Computed values

transition-state theory on ωB97M-V//r2SCAN+rVV10 gives HfCl4 adsorbed on a full inhibitor layer of acetylacetone (enol) (bound by Hacac + OH* → C5H7O2* + H2O; 3.3 per nm²) on amorphous HfO2 with 6.7 OH per nm² (1.19 nm² cell, gas at 10 Pa) (remark: not checked against measurements; one patch of a glass that a learned potential made; the adsorbed precursor has a lower state, perhaps behind a barrier; with estimated vibrations) a common logarithm of the fraction of sites occupied by the intact molecule at equilibrium at 250 °C, disregarding reactions of -8.3. PBEsol at r2SCAN's lattice predicts that interstitial H in β-Si3N4 (P63/m) (charge +1, C3 symmetry, local vibrational mode: the highest of 3, mainly a stretch of N-H) (remark: rough, as the stretch pulls hard on its neighbours) has a harmonic vibrational frequency of 2099 cm^-1. DD-PBE0 gives one added water molecule (whole or as two hydroxyls) in amorphous Ga-Zn oxide (Ga:Zn = 1:5) (at a site beside a void where it rests at charge 0 as two hydroxyls, with O bonded to Zn at 1.94 Å, Zn at 2.01 Å, Zn at 2.36 Å, and O bonded to Zn at 2.12 Å, Zn at 2.13 Å, Zn at 2.14 Å, Fermi level at the conduction band minimum, against water vapour) (remark: a learned potential made the glass; not checked against measurements, and a related check on crystals missed; without dispersion; one site in one model) an E_form, charge state 0 of -1.59 eV. r2SCAN gives O-site Cl in amorphous In-Ga mixed oxide ([In]:[Ga] = 1:5) (charge +1, as a chloride ion, with Cl bonded to In at 2.51 Å, Ga at 2.51 Å) (remark: a learned potential made the glass) a highest harmonic wavenumber of the defect with the host atoms frozen of 258 cm^-1 and a Bader effective charge of that Cl of -0.63 e. CCSD(T)//ωB97X-D3(BJ) gives the metathesis reaction AlF3 + AlH(CH3)2 → AlHF2 + Al(CH3)2F in the gas phase (remark: not checked against measurements) an enthalpy change of the reaction at 298 K of -28.7 kJ/mol. r2SCAN predicts that a freestanding [110]-oriented nanowire, 1.09 nm in diameter, of Ta (Im-3m) (24 atoms per unit cell) (remark: not checked against measurements; magnetic here, unlike the bulk, perhaps spuriously) has an excess energy with respect to bulk at 0 K of 1.194 eV per atom and an excess energy per unit nominal surface area at 0 K of 2.87 J/m^2. rev-vdW-DF2//r2SCAN+rVV10 predicts that the removal of one surface atom as SiH2(g) on bare 2×2-reconstructed Si(111) containing adatoms and rest atoms, following hydrogen adsorption to 11.7 × 10¹⁴ cm⁻² (simulation cell with a 1.53 nm² cross-section parallel to the surface) (remark: not checked against measurements; a rebuilt layer, which a real surface needn't reach; an upper bound) has a lowest-energy removal cost among the sites examined, any ligands taken off the surface of 2.78 eV. r2SCAN predicts that a substitutional F impurity at the O site complexed with a substitutional N impurity at the O site in theta-Al2O3 (ground-state configuration in each charge state) (remark: not checked against measurements) has a lowest principal value of the force dipole tensor at defect charge q = 0 (positive when it dilates the crystal) of 4.1 eV, a middle principal value of the elastic dipole tensor Pij at q = 0 (positive = expands the crystal) of 5.4 eV and a maximum eigenvalue of the elastic dipole tensor Pij for q = 0 (positive = expansive) of 6.3 eV. HSE06 on r2SCAN+rVV10 geometries gives Pca2₁ Hf0.5Zr0.5O2 with 18.8% In on cation sites, compensated by vacancies on 4.69% of O sites (zero stress, single Hf13Zr13In6O61 SQS cell, homogeneous polarization switching with polar and spacer layers interchanged) (remark: the polar phase is strongly distorted; a more distorted form of the stress-free polar phase is lower) a theoretical band gap Eg (at the transition state) of 4.6 eV. CCSD(T)//ωB97X-D3(BJ) predicts that the gas-phase dissociative ionization e⁻ + SiMeBr3 → SiMeBr2⁺ + Br + 2 e⁻ (remark: not checked against measurements) has a thermochemical reaction threshold ΔE(0 K) of 11.08 eV. r2SCAN on HSE06 geometries predicts that a vacancy of Ga in beta-Ga2O3 (C2/m) (charge -2, spin 1/2, on the Ga site with 4 O at a mean 1.84 Å, about Cs symmetry, nucleus: Ga with 6 O at 1.91 to 2.11 Å, 1.98 Å from the atom with the most spin, mean of 2 alike) (remark: the state is in doubt) has an e²qQ/h for ⁶⁹Ga of 11.1 MHz and a Voronoi spin population of the atom of -0.008 electrons. CCSD(T)//ωB97X-D3(BJ) gives the HOBB(OH)2⁺ + OH + 2e⁻ channel in electron ionization of gas-phase B2(OH)4 (parent molecule: tetrahydroxydiboron) (remark: not checked against measurements; a structure keeps a stray imaginary mode) a thermochemical reaction threshold ΔE(0 K) of 12.48 eV.